First-principles data

Q: What does DFT (LDA) give for GeSb2S4 in R3m (remark: doubtful: it includes the strain energy of another functional's geometry)?
A: The ΔEf is -0.30 eV atom⁻¹.

Task: estimate the DFT-PBE result for hexagonal VMnAlC in P-6m2.
Answer: ΔEf -0.37 eV atom⁻¹

Task: estimate the vdW-DF-cx result for CoCuAl2 in P4/mmm (remark: doubtful: it includes the strain energy of another functional's geometry).
Answer: ΔEf -0.42 eV atom⁻¹

Q: What does DFT (LDA) give for trigonal WSiC2 in P3m1 (remark: doubtful: it includes the strain energy of another functional's geometry)?
A: The ΔEf is 0.30 eV atom⁻¹.

Q: What does PET-OMAD-S (machine-learned potential) give for a 2D sheet of Bi2Te3-type In2Te3 in R-3m (1 layer) (remark: doubtful: it includes the strain energy of another functional's geometry)?
A: The ΔEf is -0.22 eV atom⁻¹.

Task: estimate the DFT-PBEsol result for cubic LiBeIrCu in F-43m.
Answer: ΔEf -0.14 eV atom⁻¹

Q: What does DFT (r2SCAN) give for monoclinic Cd2Hg3ZnSe6 in Cm?
A: The ΔEf is -0.50 eV atom⁻¹.

Q: What does PBE+D3(BJ) give for trigonal BiVC2 in P3m1?
A: The ΔEf is 0.84 eV atom⁻¹.